Calculated properties

H_i defect in amorphous In-Sc oxide, cation ratio In:Sc = 5:1, EF = E_CBM, μ = ½E(H₂); HSE06 (relaxed in HSE06) (remark: a learned potential made the glass; not checked against measurements); standard deviation over sites of the formation energy (charge +1): 0.12 eV; standard deviation over sites of the formation energy (charge -1, counting only the hydride at -1): 0.34 eV